DFT results

formula; system; theory; maximum F–Ru–F valence angle [°]
gaseous RuMeF3⁻; quartet, anion of: trifluoro(methyl)ruthenium; ωB97X-D3(BJ); 173